PBEsol run on BiSbGeO5 (Cm), +1.6% uniaxial strain along [001] finished: volume per atom = 14.5 A^3/atom
SevenNet-l3i5 (machine-learned potential) run on Ni3CoMn2Sc2 (Fmmm) (remark: doubtful: it relaxed to a cell whose proportions differ from the given one's by over 8%) finished: bulk modulus K = 133 GPa
evGW@r²SCAN run on BaHfAs2O8 (C2/m) finished: calculated bandgap energy = 7.77 eV
PBEsol run on AlRu2Si2 (P-3m1) finished: E_f = -0.44 eV per atom
PBEsol run on TaTiRu3Co3 (P4mm) finished: volume per atom = 12.7 A^3/atom
B3LYP run on Pb4SSe3 (R-3m) finished: calculated bandgap energy = 1.13 eV
r²SCAN run on luzonite-type Ga3InAs4 finished: unit-cell parameter a = 5.780 angstrom, ρ = 5.364 g/cm³, nearest-neighbor distance averaged over all atoms = 2.488 angstrom
PET-OMat-S (machine-learned potential) run on PbSnZnBeP4 (I-4) finished: stiffness matrix element C44 = 51.91 GPa, ν_H = 0.246, longitudinal acoustic velocity (polycrystalline average) = 4.901 km/s, speed of sound (shear waves, polycrystal) = 2.844 km/s, θ_D^el = 334.3 K
GFN1-xTB (tight binding) run on Ag2TeI4 (I4/m), (100) biaxial strain, ε_∥ = +1.6%, ε_⊥ = 0 finished: lowest q = 0 optical phonon frequency ν_opt (minus sign if imaginary) = 36.91 1/cm
PBEsol run on AlGaCdSc (Pmmm) finished: speed of sound (shear waves, polycrystal) = 3.087 km/s, θ_D^el = 388.6 K
r²SCAN run on ZnMgCdSSe2 (Cc) finished: volume per atom = 24.7 A^3/atom
HSE06 run on CrZr2N (R-3m) finished: calculated bandgap energy = 0.00 eV
HSE06 run on AgLaSi2 (Cmcm) finished: volume per atom = 20.4 A^3/atom
PET-MAD-S 1.6 (machine-learned potential) run on BiAgFr2Br2Cl4 (I4/mmm) finished: E_f = -1.52 eV per atom
evGW0@r²SCAN run on Li2Na2K4TeSe3 (Fmm2) finished: calculated bandgap energy = 4.07 eV
QSGW run on PbRhTa (F-43m) finished: calculated bandgap energy = 1.48 eV